DFT results

formula & system & functional & remark & σ(E_f) over sites, q = -1 [eV] \\
\hline
H_i defect in amorphous Sn-Zn oxide, cation ratio Sn:Zn = 2:1 & electron chemical potential at the CBM, ½H2 as the reservoir & r²SCAN & a learned potential made the glass; not checked against measurements; some of its traps are shallow in r2SCAN, and may ionise in a larger cell & 0.55 \\